Calculated properties

When I41/amd TiO2 (anatase) as a freestanding (101) slab 6 cation layers thick (2×1 cell, bare, doped with 1 Al for Ti and 1 F for O per 39 Å² cell, dopants in the middle layers) is calculated with r2SCAN+rVV10 (remark: not checked against measurements), the solution energy (taking up corundum and HF and giving off rutile TiO2 and H2O) is -0.392 eV per Al and the absolute value of the change in the vacuum potential jump on dopant incorporation is 0.10 eV.
We ran one-shot HSE06 on r2SCAN+rVV10 orbitals and geometries on a free-standing HfO2 slab (parent phase: polar orthorhombic Pca21, orientation: (100), cation layers: 6) (polar axis c, 1×2 cell, bare, doped with 1 Al for Hf and 1 F for O per 51 Å² cell, dopants in the outermost cation layer) (remark: not checked against measurements) and found that its solution energy per Al, taking up corundum and HF and giving off monoclinic HfO2 and H2O is -1.615 eV per Al.
When a free-standing ZrO2 slab (parent phase: polar orthorhombic Pca21, orientation: (100), cation layers: 6) (polar axis c, 1×2 cell, bare, doped with 1 Al for Zr and 1 F for O per 51 Å² cell, dopants in the outermost cation layer) is calculated with r2SCAN+rVV10 (remark: not checked against measurements; the doped film is only metastable), the solution energy per Al, taking up corundum and HF and giving off monoclinic ZrO2 and H2O is -1.524 eV per Al and the ΔE_vac(doped) − ΔE_vac(undoped) with ΔE_vac taken as dopant-side face minus far face is 0.78 eV.
We ran r2SCAN on r2SCAN+rVV10 geometries on free-standing wz-GaN(10-10) (bulk space group P6_3mc, thickness of 6 cation layers) (2×1 cell, bare, doped with 1 Al for Ga per 33 Å² cell, dopants in the outermost cation layer) (remark: not checked against measurements) and found that its solution energy (taking up wurtzite AlN and giving off wurtzite GaN) is -0.064 eV per Al and its ΔE_vac(doped) − ΔE_vac(undoped) with ΔE_vac taken as dopant-side face minus far face is -0.09 eV.